DFT results

ordered Ba0.25Ca0.75S in Pm-3m, cubic; AM05; ΔH_mix relative to CaS (Fm-3m) and BaS (Fm-3m): 109.4 meV per atom
ordered Ba0.75Ca0.25S in Pm-3m, cubic; GGA-PBE (remark: doubtful: the cell and its end members may not have kept one structure); ΔH_mix relative to CaS (Fm-3m) and BaS (Fm-3m): 81.53 meV per atom